Computed values

3C-SiC(001) (2×1), H-covered apart from the site, reaction SiCl2(g) → SiCl2* (addition to dangling bonds; one Si atom bonds to the bare site) at a bare Si atom, a neighbouring Si bears H, 1.52 nm² cell by r2SCAN+rVV10 -> length of the new Si-Si bond in the product 2.39 Å
rhombohedral LaAlO3 [R-3c], N on O's site next to a vacancy of O, charge +1, atom: O with 2 Al at 1.77 to 1.89 Å and 4 La at 2.55 to 2.90 Å, 3.8 Å from the defect by r2SCAN ΔSCF (remark: such values missed their lab check) -> core-level O 1s binding-energy shift (relative to the perfect crystal) 0.58 eV, initial-state part of the O 1s shift (relative to the perfect crystal) 0.46 eV, final-state (screening) part of the O 1s shift (relative to the perfect crystal) 0.12 eV
dissociation of adsorbed ScI3 into adsorbed ScI2 and I on Al/Sc-terminated Al3Sc(111) with 10.3 preadsorbed H atoms per nm², 1.16 nm² cell by rev-vdW-DF2 (remark: this method missed its lab check on clean surfaces' barriers; the barrier may be too high, as the path starts above the reactants' lowest state; the saddle has no imaginary mode on a rigid slab) -> activation barrier from the adsorbed reactant 0.81 eV, energy of the transition state relative to the gas-phase reactant -1.99 eV, energy of the transition state less that on the clean surface, both relative to the gas 0.91 eV
Y,W-codoped polar orthorhombic ZrO2 (Pca2₁) with 6.25% Y and 3.12% W on the cation sites, stress-free, one quasi-random Zr29Y2WO64 cell, single domain, axis 1 the long one and 3 along the polarization as counted from fluorite by r2SCAN+rVV10 (remark: not checked against measurements) -> elastic constant C11 353 GPa, elastic constant C22 373 GPa, elastic constant C33 362 GPa, elastic constant C23 121 GPa, elastic constant C13 104 GPa, elastic constant C12 137 GPa
reaction MoCp2Cl2* + Zn* → MoCp2Cl* + ZnCl* on Mo(110) precovered with 14.3 Zn per nm², 1.75 nm² cell by RPBE//rev-vdW-DF2 (remark: the path may rise further; only an estimate, as no saddle converged) -> activation barrier from the separately adsorbed reactants 0.25 eV
wurtzite GaN [P63mc], Cd on Ga's site, charge 0, spin 1/2, about Cs symmetry, nucleus: Ga with 4 N at 1.91 to 1.95 Å, 4.77 Å from the atom with the most spin, mean of 2 alike by DD-PBE0 on HSE06 geometries -> quadrupole coupling eQVzz/h of ⁶⁹Ga -8.32 MHz, net spin on the atom (in its Voronoi cell) 0.000 electrons
β-ZrF4(100) carrying one extra ZrF4 formula unit, reaction Zr(dmae)3* + F* → ZrF(dmae)3(g) (dmae = 2-dimethylaminoethoxide) at the added Zr atom (originally bonded to 6 F), 1.54 nm² cell by r2SCAN+rVV10 (remark: not checked against measurements) -> desorption energy of the etch product 4.05 eV
AlP [F-43m], in tension along [111], other stresses relaxed by GGA-PBEsol (remark: not checked against measurements) -> engineering tensile strain at the peak stress 17.5 %